DFT results

monoclinic gallium oxide, C_O–Hf_Ga center, q = -1, 6-coordinate Ga and 4-coordinate O sites, point group C1 by PBEsol at r²SCAN's lattice -> average C–Ga bond length over 2 bonds to the defect C 1.888 angstrom
CuAu-I ordered GaInAs₂ [P4̄m2], C_As, In and Ga in alternate (001) planes (the real alloy is mostly random), charge -1, C2v symmetry by RPBE at r²SCAN's lattice -> C–Ga separation averaged over 2 neighbours of the defect's carbon atom (64-site supercell, single-k-point sampling) 2.043 angstrom